According to r2SCANh, GaZn2PN4 (space group No. 7) has a computed band gap of 3.90 eV.